freestanding HfO2 membrane with (010) faces and 2 cation layers, derived from the antipolar orthorhombic Pbca polymorph, indices in the a, b, c = 10.0, 5.2, 5.0 Å setting, adsorbate-free; r2SCAN+rVV10 (remark: not checked against measurements; the film left that phase as it relaxed, and what it became depends on the search); ECN of cation layer 1 from each surface, averaged over the two sides: 5.3